{"formula": "ordered Mg0.4Cd0.6S0.6Te0.4", "sg": "R3m, rhombohedral", "xc": "SevenNet-l3i5 (machine-learned potential)", "C44 [GPa]": 13.83, "isotropic Poisson ratio (VRH)": 0.340, "longitudinal sound velocity vl (polycrystalline) [km s⁻¹]": 3.884, "transverse acoustic velocity vT in polycrystalline form [km s⁻¹]": 1.911, "θD from elastic constants [K]": 208.1}
{"formula": "ordered Zr0.2Ti0.8Fe", "sg": "P4/mmm, tetragonal", "case": "Ti_Zr[0] defect, supercell size: 40 atoms, reference: pure elements", "xc": "BEEF-vdW", "remark": "doubtful: it includes the strain energy of another functional's geometry", "formation energy [eV]": -0.62}